Computed values

[hybrid DFT (HSE06)] W substituting for In, with extra H, close to the interface of amorphous Al2O3 with bixbyite-type In2O3(001), site in bixbyite In2O3, depth 3.7 Å, origin at interface 1 (remark: one site in one model; the passivant doesn't stay bonded at the defect; this method missed its lab check): +4/+3 thermodynamic transition level with respect to the VBM of bixbyite In2O3 = 2.09 eV